{"compound": "O2 Si1", "system": "O PKA, α-quartz prototype, PKA CN = 2 (Si), N = 180 atoms, T = 0 K, v0 along [1 -0.75 -0.25 0.2], 66° to a PKA→neighbor bond, impact parameter b = 1.4 Å for O 3.0 Å downrange", "method": "r²SCAN molecular dynamics", "farthest excursion of the struck atom (after a recoil of 11.9 eV) [Å]": 1.94, "farthest excursion of the struck atom (after a recoil of 14.3 eV) [Å]": 2.26}
{"compound": "a 6-atom Co cluster on monolayer 1T-HfS2", "system": "lowest form found, unreacted with the surface", "method": "GGA-PBEsol", "remark": "the same calculation in r2SCAN+rVV10 missed its lab check; a larger cell may hold a lower, longer shape; rests on an intact structure that is metastable against reacting with the surface; the program warned about an electronic state; the flat form isn't level", "binding energy per atom against isolated adatoms (positive if bound) [eV]": -0.25, "energy to detach one atom as an isolated adatom [eV]": -1.03, "energy per atom relative to the bulk metal [eV]": 1.21, "binding energy per atom against free atoms (positive if bound) [eV]": 4.61, "energy to split into adsorbed clusters of 4 and 2 atoms [eV]": -0.78, "energy to split into adsorbed clusters of 3 and 3 atoms [eV]": -1.44}
{"compound": "RuAl", "space_group": "Pm-3m", "system": "Zr on Ru's site at the antiphase boundary on (110), with a shift of 1/2[1-11], after sliding sideways from the ideal structure", "method": "RPBE on r²SCAN geometries", "remark": "not checked against measurements", "segregation energy (on the site nearest the fault plane, negative if bound) [eV]": 0.030, "segregation energy (on the lowest site near the fault, negative if bound) [eV]": -0.028}
{"compound": "Si dangling bond back-bonded to three C atoms near the SiO2/4H-SiC(11-20) interface", "system": "0.8 Å into the 4H-SiC from interface 2, total charge +1, reaction: Si-H + H in a bond of the channel → bare Si + H2", "method": "HISS", "remark": "one path at one site in one model; an end point may not be fully relaxed; the path dips below its start; the same calculation in HSE06 missed its lab check", "energy of the initial state relative to the neutral dangling bond alone, H2 in the gas and a hole at the valence edge of 4H-SiC [eV]": -1.20}
{"compound": "the Σ89 (994)[1-10] symmetric tilt grain boundary in bcc Ta", "method": "GGA-PBEsol", "remark": "the same calculation in r2SCAN missed its lab check; may depend on the cell's size", "grain boundary energy [J/m²]": 1.425}
{"compound": "a-Al2O3 (7.2 OH/nm²)", "system": "WF6 adsorbed, 10 Pa gas pressure, 1.11 nm² cell", "method": "transition-state theory on HSE06-D3(BJ)//r²SCAN+rVV10", "remark": "not checked against measurements; includes a surface proton's move; one patch of a glass that a learned potential made; the slab has a lower form", "log10 of the equilibrium fractional coverage by the intact molecule, ignoring reactions (250 °C)": 0.0}
{"compound": "N DB (two Si backbonds) + H near the Si2N2O/Si(001) interface", "system": "3.2 Å into the a-Si2N2O from interface 2", "method": "r²SCAN", "remark": "one site in one model; this method missed its lab check", "N-H bond length (charge state 0) [Å]": 1.012, "harmonic N-H stretch wavenumber (charge state 0) [cm-1]": 3545, "anharmonic N-H stretch wavenumber (charge state 0) [cm-1]": 3396, "harmonic N-D stretch wavenumber (charge state 0) [cm-1]": 2590, "anharmonic N-D stretch wavenumber (charge state 0) [cm-1]": 2510}
{"compound": "ZrCl4 adsorbed on bare AlN(10-10)", "system": "coverage 1.08 per nm², intact", "method": "RPBE-D3//r²SCAN+rVV10", "remark": "not checked against measurements", "adsorption energy (negative if bound) [eV]": -4.86}
{"compound": "amorphous oxide of In and Ga in the atomic ratio 1:1", "system": "In atom (bonded to 6 O; 2.73 Å from the defect) at interstitial H (charge +1; as a hydroxyl; nearest metals In at 2.7 Å, In at 2.7 Å, In at 2.7 Å, Ga at 3.0 Å and In at 3.3 Å)", "method": "HSE06 on r²SCAN geometries", "remark": "such values missed their lab check, which had only other elements; a learned potential made the glass", "quadrupole coupling C_Q of ¹¹⁵In [MHz]": 153}
{"compound": "polar orthorhombic (Pca21) ZrO2 with Ce on 6.25% of the cation sites", "system": "(001) film at +3% biaxial strain, one quasi-random Zr30Ce2O64 cell", "method": "r²SCAN+rVV10", "remark": "not checked against measurements", "lattice constant a [Å]": 5.447, "lattice constant b [Å]": 5.240, "lattice constant c [Å]": 5.026}
{"compound": "amorphous Si2N2O surface terminated with 1.7 NH2, 3.4 OH and 3.4 NH groups per nm²", "system": "reaction N-H* + Hf(NMe2)4 → N-Hf(NMe2)3* + HNMe2 (Hf(NMe2)4 = tetrakis(dimethylamido)hafnium), slab cell with a surface area of 1.18 nm²", "method": "HSE06-D3(BJ)//r²SCAN+rVV10", "remark": "not checked against measurements; its edge-sharing tetrahedra may be unusually reactive; one patch of a glass that a learned potential made; the slab has a lower form", "reaction energy (from the separated reactants to the adsorbed products) [eV]": -1.78, "reaction energy (from the separated reactants to the separated products) [eV]": -1.44, "desorption energy of the gaseous product [eV]": 0.34}
{"compound": "pristine Ru(0001)", "system": "reaction Hf(NO3)4 → HfN4O12* (with its ring open) at a full inhibitor layer of acetylacetone (enol) (bound by Hacac → C5H7O2* + ½ H2; 2.5 per nm²), less one molecule per cell,, 10 Pa gas pressure, 1.57 nm² cell", "method": "transition-state theory on rev-vdW-DF2//r²SCAN+rVV10", "remark": "not checked against measurements; other bonds change too; with estimated vibrations", "log10 of the net rate per site in s⁻¹, ignoring competing reactions (150 °C)": 4.1, "log10 of the net rate per site in s⁻¹, ignoring competing reactions (250 °C)": 4.0, "log10 of the net rate per site in s⁻¹, ignoring competing reactions (350 °C)": 4.0}
{"compound": "Ir", "space_group": "Fm-3m", "system": "coherent twin boundary on (111)", "method": "RPBE on r²SCAN geometries", "remark": "not checked against measurements", "fault energy [mJ/m²]": 167}
{"compound": "monoclinic HfO2", "space_group": "P2_1/c, no. 14", "system": "H(i)-Ba(Hf) pair, charge -3, C1 symmetry, local vibrational mode: the 3rd highest of 3", "method": "r²SCAN", "remark": "may depend on the cell's size and k-points", "isotope shift of the harmonic wavenumber (¹⁸O in place of ¹⁶O at an O 2.28 Å from the defect's H) [cm-1]": -4.3}
{"compound": "polar orthorhombic (Pca21) ZrO2 with Be on 6.25% of the cation sites and compensating vacancies on 3.12% of the O sites", "system": "stress-free, one quasi-random Zr30Be2O62 cell, single domain, axis 1 the long one and 3 along the polarization as counted from fluorite", "method": "r²SCAN+rVV10", "remark": "not checked against measurements", "elastic constant C44 [GPa]": 72, "elastic constant C55 [GPa]": 72, "elastic constant C66 [GPa]": 103}
{"compound": "ZnO (hexagonal, P63mc) with 2.78% Ga occupancy on the Zn site (1.2×10²¹ cm⁻³)", "system": "neutral dopants arranged periodically, fixed undoped r2SCAN cell, without spin-orbit interaction", "method": "TASK on r²SCAN geometries", "remark": "not checked against measurements", "Fermi level above the conduction band edge (undoped host with as many electrons in jellium) [eV]": 1.150}